compound, space group, case, theory, remark, result
(112̄0) NPdTi₂ surface, "R3̄m, no. 166", 8.8 Å film, PBEsol, -, density of electronic states g(E) within roughly 0.2 eV on either side of the Fermi level 0.619 states/eV per atom
(0 1 0) PtSc₆Se₅ surface, "C2/m, no. 12", 17.2 Å film, EV93, -, density of electronic states g(E) within roughly 0.2 eV on either side of the Fermi level 0.344 states/eV per atom
(1 0 0) CaCu₄Mg₂ surface, "I4/mmm, no. 139", 13.1 Å film, r²SCAN, -, density of electronic states g(E) within roughly 0.2 eV on either side of the Fermi level 0.409 states/eV per atom
BaY3Ru, -, "(001) film, about 13 Å thick (on the ordered crystal's own axes), with Sr for the outermost Ba", HSE06, -, density of electronic states g(E) within roughly 0.2 eV on either side of the Fermi level 0.601 states/eV per atom; spin polarisation near the Fermi level 17.03 %; largest on-site spin moment 0.148 Bohr magnetons
Zr6VGa2, -, "(10-10) film, about 13 Å thick (on the ordered crystal's own axes), with In for the outermost Ga", PBEsol, -, density of electronic states g(E) within roughly 0.2 eV on either side of the Fermi level 1.199 states/eV per atom
(0 0 1) RhSn₄ surface, "I4₁/acd, no. 142", 11.6 Å film, HISS, -, density of electronic states g(E) within roughly 0.2 eV on either side of the Fermi level 0.357 states/eV per atom
Ti3PdNi2, P4/mmm, "(110) surface, 7.9 Å film", HSEsol, -, density of electronic states g(E) within roughly 0.2 eV on either side of the Fermi level 0.705 states/eV per atom
(1 1 1) Ir₃W surface, "Pm3̄m, no. 221", 4.5 Å film, WC, -, density of electronic states g(E) within roughly 0.2 eV on either side of the Fermi level 1.161 states/eV per atom
(112̄0) Al₃Cu₂ surface, "P3̄m1, no. 164", 4.1 Å film, HSE06, -, density of electronic states g(E) within roughly 0.2 eV on either side of the Fermi level 0.266 states/eV per atom
Hf4Ru3Ir, I4/mmm, "(100) surface, 6.8 Å film", HISS, -, density of electronic states g(E) within roughly 0.2 eV on either side of the Fermi level 0.457 states/eV per atom
(0001) Ag₃Mg surface, "P6₃/mmc, no. 194", 7.1 Å film, r²SCAN, -, density of electronic states g(E) within roughly 0.2 eV on either side of the Fermi level 0.391 states/eV per atom
(0 0 1) rock-salt neptunium monoarsenide surface, -, 8.6 Å film, r²SCAN, -, density of electronic states g(E) within roughly 0.2 eV on either side of the Fermi level 1.014 states/eV per atom; spin polarisation near the Fermi level 95.56 %; largest on-site spin moment 3.690 Bohr magnetons
(101̄1) Ir₃Sn₄ surface, "R3̄m, no. 166", 7.1 Å film, HISS, doubtful, density of electronic states g(E) within roughly 0.2 eV on either side of the Fermi level 0.335 states/eV per atom
S₈TaZr₃, "R3̄m, no. 166", "nanosheet, 3 layers", HSE12, -, density of electronic states g(E) within roughly 0.2 eV on either side of the Fermi level 0.288 states/eV per atom
(0001) Pd₂Pt₇ surface, "P3̄1m, no. 162", 13.5 Å film, MS-PBEl, -, density of electronic states g(E) within roughly 0.2 eV on either side of the Fermi level 2.034 states/eV per atom
(1 1 0) Al₅Ti₄ surface, "I4/mmm, no. 139", 12.2 Å film, PBEsol, -, density of electronic states g(E) within roughly 0.2 eV on either side of the Fermi level 0.977 states/eV per atom
(1 0 0) HfSb₂ScTi₂ surface, "I4mm, no. 107", 7.9 Å film, HSE06, -, density of electronic states g(E) within roughly 0.2 eV on either side of the Fermi level 0.759 states/eV per atom
Al₂FeMn, "I4̄m2, no. 119", -, LDA, -, density of electronic states g(E) within roughly 0.2 eV on either side of the Fermi level 0.919 states/eV per atom; Fermi velocity averaged over the Fermi surface 2.568 10⁵ m/s; spin polarisation near the Fermi level -32.10 %; largest on-site spin moment 2.244 Bohr magnetons
(0 1 0) Ga₅Ge surface, "Cmmm, no. 65", 11.9 Å film, HSE06, doubtful, density of electronic states g(E) within roughly 0.2 eV on either side of the Fermi level 0.359 states/eV per atom
(1 1 0) Heusler AlHfNi₂ surface, -, 4.3 Å film, HSE12s+SOC, -, density of electronic states g(E) within roughly 0.2 eV on either side of the Fermi level 0.777 states/eV per atom
(0 0 1) GaK surface, "Pnma, no. 62", 12.7 Å film, r²SCAN, doubtful, density of electronic states g(E) within roughly 0.2 eV on either side of the Fermi level 0.487 states/eV per atom
(101̄1) Hf₂Ir₃Y₂ surface, "R3̄m, no. 166", 3.9 Å film, r²SCAN, -, density of electronic states g(E) within roughly 0.2 eV on either side of the Fermi level 0.856 states/eV per atom
AuTa, -, "(101) thin film, about 12 Å thick ({111} on the underlying cubic axes), with Nb for the outermost Ta", GAM, -, density of electronic states g(E) within roughly 0.2 eV on either side of the Fermi level 0.880 states/eV per atom
C14 TiZn2, P63/mmc, "(10-10) surface, 13.0 Å film", HSE06, -, density of electronic states g(E) within roughly 0.2 eV on either side of the Fermi level 0.340 states/eV per atom; spin polarisation near the Fermi level 4.04 %; largest on-site spin moment 1.374 Bohr magnetons